Calculated properties

| formula | symmetry | method | E_f [eV/atom] |
|---|---|---|---|
| perovskite ZrBaS3 | - | r²SCAN+rVV10 | -2.16 |
| MnFeRh2Te2 | P-4m2 | r²SCAN | -0.31 |